corundum (Al₂O₃), Cu_Al center, charge state -2, off-center Cu, phonon-carrier scattering neglected, directionally averaged
functional: PBEsol (partly with r2SCAN force constants) + T-matrix and Boltzmann transport
remark: the same calculation in r2SCAN missed its lab check on dopants that give free carriers; the defect's scattering is probably a little low; may not be converged in the phonon mesh
phononic thermal conductivity at 300 K with 1 × 10¹⁷ defects per cubic centimeter: 36.4 W/mK
phonon heat conductivity for 1 × 10¹⁸ defects per cubic centimetre at 300 K: 36.2 W/mK
kL (300 K, defect conc. 1e19 cm⁻³): 34.5 W/mK
κ_latt(300 K) at a defect concentration of 1×10²⁰ cm⁻³: 26.2 W/mK
phonon heat conductivity for 1 × 10²¹ defects per cubic centimeter at 300 K: 12.5 W/mK